cleavage of the Si–Si bond in the Si cluster model SiH(SiH₃)₂-SiH₃ by aqueous HF₂⁻, 1 M etchant, 6 more waters treated explicitly, associative channel / ωB97M-V/SMD//B3LYP-D4 (remark: this method missed its lab check; no saddle was found, so a constrained structure stands in for it) / second-transition-state electronic energy ΔE measured from the isolated reactants (Si–Si bond scission) 83.5 kJ/mol